Simulation summary

formula & case & method & remark & result \\
\hline
a shorted capacitor of wurtzite Al0.67Sc0.33N (0001) between Al(111) electrodes & 8 cation planes thick, ordered alloy with zigzag chains of the rarer cation, fcc Al strained to fit the film, abrupt single-domain model, with 2/3 N added for each outermost cation at its top interface, polarized away from the top interface, at the interface that the polarization points toward & r2SCAN+rVV10 & not checked against measurements; an electrode reconstructed & areal density of Al(film)–Al(electrode) contacts 3.6 per nm²; min. Al–Al contact length, film to electrode 2.74 angstrom; average length of contacts between film Al and electrode Al atoms 2.74 angstrom; area-normalised count of contacts from film scandium to electrode aluminum 10.9 per nm²; minimum distance between Sc in the film and Al in the electrode 3.06 angstrom; mean contact distance d(Sc_film–Al_electrode) 3.12 angstrom \\
a shorted capacitor of wurtzite AlN (0001) between Al(111) electrodes & 10 cation planes thick, fcc Al strained to fit the film, abrupt single-domain model, at the interface that the polarization points toward & r2SCAN+rVV10 & not checked against measurements; an electrode reconstructed & areal density of Al(film)–Al(electrode) contacts 12.0 per nm²; min. Al–Al contact length, film to electrode 2.68 angstrom; average length of contacts between film Al and electrode Al atoms 2.78 angstrom \\
a shorted capacitor of wurtzite Al0.67Sc0.33N (0001) on Pt(111) and under Al(111) & 8 cation planes thick, ordered alloy with zigzag chains of the rarer cation, fcc Pt and fcc Al strained to fit the film, abrupt single-domain model, polarized toward the top interface, at the interface that the polarization points toward & r2SCAN+rVV10 & not checked against measurements & areal density of Al(film)–Al(electrode) contacts 3.6 per nm²; min. Al–Al contact length, film to electrode 2.77 angstrom; average length of contacts between film Al and electrode Al atoms 2.77 angstrom; area-normalised count of contacts from film scandium to electrode aluminum 10.9 per nm²; minimum distance between Sc in the film and Al in the electrode 3.13 angstrom; mean contact distance d(Sc_film–Al_electrode) 3.15 angstrom \\